First-principles data

Within r2SCAN+D3(BJ)-ATM, the point defect N$_{\mathrm{H}}$ in actinium dihydride (AcH$_{2}$) (Fm$\bar{3}$m) (1 in 32) is found to have a DOS within ~0.4 eV of E$_{F}$ of 0.274 states/eV per atom. Within GGA-PBE, W3MoN4 (Cm) is found to have a DOS within ~0.4 eV of E$_{F}$ of 0.537 states/eV per atom. The point defect Ge$_{\mathrm{C}}^{0}$ in Ge$_{3}$C (P6$_{3}$mc) (32-atom cell) was studied in DFT-LDA, where its DOS within ~0.4 eV of E$_{F}$ equals 0.149 states/eV per atom. The point defect Cl$_{\mathrm{S}}$ (next to 2 Pd and 1 Pt) in PtPdTe$_{2}$S$_{2}$ (Pm) (1 in 8) was studied in r2SCAN+rVV10, where its DOS within ~0.4 eV of E$_{F}$ equals 0.350 states/eV per atom. Ta substituting for Zr (site 1 of 2) in Zr4WC5 (R-3m) (1 in 16) was studied in GGA-PBE, where its DOS within ~0.4 eV of E$_{F}$ equals 0.226 states/eV per atom. B substituting for N (next to 4 Nb and 2 Ta) in TaNbN2 (Imm2) (25% B) was studied in r²SCAN, where its DOS within ~0.4 eV of E$_{F}$ equals 0.523 states/eV per atom. Within DFT-LDA, the point defect Zn$_{\mathrm{Si}}$ in ordered TiSi$_{0.5}$Ge$_{0.5}$ (Pmmm) (1 in 8) is found to have a DOS within ~0.4 eV of E$_{F}$ of 0.630 states/eV per atom. Within r²SCAN, ordered Hf$_{0.25}$Zr$_{0.75}$Si (Pm) is found to have a DOS within ~0.4 eV of E$_{F}$ of 0.265 states/eV per atom. Within WC, the point defect Au$_{\mathrm{Ni}}$ (next to 4 Fe, 6 Ni and 2 Pt) in Fe$_{2}$Pt$_{3}$Ni$_{3}$ (P4mm) (16.7% Au) is found to have a DOS within ~0.4 eV of E$_{F}$ of 0.945 states/eV per atom, a spin polarization near the Fermi level of -50.17 %, a total magnetic moment per cell of 18.11 μ_B and a maximum local spin moment of 3.088 μ_B. SrCuNiAs$_{2}$ (F222) was studied in GGA-PBE, where its DOS within ~0.4 eV of E$_{F}$ equals 0.465 states/eV per atom and its energy of mixing ΔE$_{mix}$ (reference states: SrNi$_{2}$As$_{2}$ and SrCu$_{2}$As$_{2}$, both in space group I4/mmm) equals 9.912 meV atom⁻¹. Within DFT-LDA, the point defect C$_{\mathrm{i}}^{0}$ in MoGeSi (I4mm) (27-atom cell) is found to have a DOS within ~0.4 eV of E$_{F}$ of 0.242 states/eV per atom. When CrTe (P63/mmc) is measured, the ordered moment is 2.45 μB (NiAs type, for Cr). NiAs-type chromium monotelluride was studied in DFT-LDA, where its DOS within ~0.4 eV of E$_{F}$ equals 0.573 states/eV per atom, its spin polarization near the Fermi level equals 52.06 % and its maximum local spin moment equals 4.049 μ_B. SrCa3Pb12 (Im-3m) was studied in GGA-PBE (remark: doubtful), where its DOS within ~0.4 eV of E$_{F}$ equals 0.468 states/eV per atom. Ta$_{2}$TiC$_{3}$ (P$\bar{3}$m1) was studied in GGA-PBEsol, where its DOS within ~0.4 eV of E$_{F}$ equals 0.315 states/eV per atom. Within GGA-PBEsol, the point defect V$_{\mathrm{Hf}}^{0}$ in ordered Hf$_{0.5}$Ti$_{0.5}$Si$_{2}$ (F222) (36-atom cell) is found to have a DOS within ~0.4 eV of E$_{F}$ of 0.403 states/eV per atom. ZrNb$_{3}$N$_{4}$ (Pm$\bar{3}$m) was studied in GGA-PBEsol, where its DOS within ~0.4 eV of E$_{F}$ equals 0.480 states/eV per atom.